## a-Hf<sub>2</sub>Ta<sub>2</sub>O<sub>9</sub>/GaN gate stack
DFT (r2SCAN) results
remark: a learned potential made the glass
density of the dielectric: 7.559 g/cc
electronic contribution to the insulator's dielectric constant: 3.904

## Ge(001)/NiGe(010) heterointerface with Se atoms occupying Ge sites, at a coverage of 0.78 × 10¹⁴ atoms cm⁻²
DFT (r2SCAN) results
remark: the reference site may not be converged; an idealized interface; this method failed its lab check
interface segregation energy E<sub>seg</sub> with respect to bulk Ge: -1.48 eV
segregation energy from bulk NiGe: -0.60 eV

## B2 ErMg(100) on top of tetragonal InGaAs<sub>2</sub>(001) [zincblende (100)]
r²SCAN+rVV10 results
minimum distance across the interface d<sub>min</sub>: 2.67 Å
interface dipole potential: -1.28 eV

## Rh(001) on a SrO-terminated cubic perovskite-structured SrTiO<sub>3</sub>(001) substrate
r²SCAN+rVV10 with HSE06 band edges results
Schottky barrier Φ<sub>n</sub>: 0.95 eV

## hexagonal AlB<sub>2</sub>(0001) on top of α-AlAsO<sub>4</sub>(0001)
r²SCAN+rVV10 results
minimum distance across the interface d<sub>min</sub>: 1.76 Å
interface dipole potential: -0.37 eV

## F-43m CuBr(100) on F-43m ZnS(100), fit 2
hybrid DFT (HSE06) results
remark: not checked against measurements
VBM of CuBr relative to ZnS: 1.38 eV
CBM of CuBr relative to ZnS: 0.15 eV

## crystalline HfWN<sub>2</sub>/a-Al<sub>2</sub>O<sub>3</sub> interface, with 2 O/nm² at the interface
DFT (r2SCAN) results
remark: a learned potential made the glass; this method failed its lab check
EWF: 4.173 eV

## tetragonal SnO(001) on top of scheelite-type CaZnF<sub>4</sub>(001)
r²SCAN+rVV10 results
ideal work of separation: 0.51 J/m²
minimum distance across the interface d<sub>min</sub>: 3.14 Å
interface dipole potential: -0.10 eV

## ZnTe/CdS<sub>1−x</sub>Se<sub>x</sub> (x = 0.9375) heterojunction on ZnTe(001)
HSE06 + SOC results
CBM of CdS<sub>0.0625</sub>Se<sub>0.9375</sub> relative to ZnTe: -1.376 eV
VBM of ZnTe relative to CdS<sub>0.0625</sub>Se<sub>0.9375</sub>: 0.800 eV
theoretical bandgap of ZnTe: 1.989 eV
theoretical bandgap of CdS<sub>0.0625</sub>Se<sub>0.9375</sub>: 1.413 eV

## P-4m2 AlInP2(100) [zincblende (110)] on P-4m2 InGaAs2(112) [zincblende (110)], fit 3
r²SCAN+rVV10 results
remark: not checked against measurements
VBM of AlInP<sub>2</sub> relative to InGaAs<sub>2</sub>: -0.74 eV
CBM of AlInP<sub>2</sub> relative to InGaAs<sub>2</sub>: 0.83 eV

## crystalline TaTiN<sub>2</sub>/a-Al<sub>2</sub>O<sub>3</sub> interface, with 7 O/nm² at the interface
r²SCAN with HSE06 band edges results
remark: a learned potential made the glass; doubtful
Schottky barrier Φ<sub>p</sub>: 2.59 eV

## Sn(100) on a SiC(10−10) (4H type) substrate
r²SCAN+rVV10 results
interface spacing: 2.01 Å